DFT results

C15 V2Zr (Fd-3m) by PBE+D3 -> lattice constant a 7.243 Å [experiment: a = 7.439 Å (C15)]
trirutile-type nickel tantalate by LAK -> formation energy -2.8 eV/atom